DFT results

α-cristobalite SiO2(101) with 4.9 single silanols per nm², reaction O-H* + BBr3 → O-BBr2* + HBr (first ligand exchange), 1.63 nm² cell by RPBE//r2SCAN+rVV10 (remark: not checked against measurements) -> energy of adsorption before reaction, with negative values for bound states 0.15 eV, energy of the separated products relative to the separated reactants -0.27 eV, E_rxn at the most stable site found (separated products vs. separated reactants) -0.30 eV, energy of reaction from isolated reactants to adsorbed products, before any product desorbs -0.27 eV, energy of desorption of the gaseous product 0.00 eV
Si(100)-(2×1):H with one H on each dimer atom, etch step F2(g) → F (on a further Si and a further Si) + F (on the site's own Si), with the surface's Si-Si parted (the first reaction of F2 near the Si-Si dimer bond of (*Ge)(*Si)(*SiH)SiH; Ge in place of one of the site's Si neighbours), lateral cell area of 1.18 nm² by r2SCAN+rVV10 (remark: not checked against measurements) -> energy of adsorption before the reaction step (negative if bound) -0.07 eV, reaction energy from the separated reactants to the product -5.98 eV
α-phase Al₂O₃(0001) surface after hydroxylation, with an areal density of bridging OH of 15.3 nm⁻², reaction O-AlMe2* + O → O-AlMe(CH2)* + OH (hydrogen abstraction by a radical; following O-H* + AlMe3 → O-AlMe2* + CH4; the grafted Al is bonded to one O and one OH of the surface), 1.37 nm² slab cell by rev-vdW-DF2//r2SCAN+rVV10 (remark: not checked against measurements) -> energy of adsorption before reaction, with negative values for bound states -0.30 eV, energy of the separated products relative to the separated reactants -0.29 eV, E_rxn at the most stable site found (separated products vs. separated reactants) -0.36 eV
H-terminated Si(001)-(2×1), reaction SiCl2(g) + H* → SiHCl2* (insertion in a surface bond) at a surface Ge atom next to Ge, 2.36 nm² slab cell by ωB97M-V//r2SCAN+rVV10 (remark: not checked against measurements) -> energy of adsorption before reaction, with negative values for bound states -0.50 eV, reaction energy relative to the separated reactants -1.99 eV